When an isolated CH4 molecule on unsupported graphene perforated by a one-ring, six-atom pore (physisorbed configuration) is calculated with rev-vdW-DF2 on r²SCAN+rVV10 geometries (remark: the molecule can also react with the sheet), the largest antiparallel atomic moment, magnitude in the PAW sphere is 0.52 Bohr magnetons and the largest on-site moment in the PAW sphere, magnitude is 0.52 Bohr magnetons.
When one Xe atom on free-standing graphene with a six-atom hole (one ring) (at the transition state for passing through) is calculated with rev-vdW-DF2 on r²SCAN+rVV10 geometries, the largest antiparallel atomic moment, magnitude in the PAW sphere is 0.48 Bohr magnetons and the largest on-site moment in the PAW sphere, magnitude is 0.48 Bohr magnetons.